Computed values

Within r²SCAN, Li3Ca2IrO6 (C2/m) is found to have a magnetisation of 0.17 T.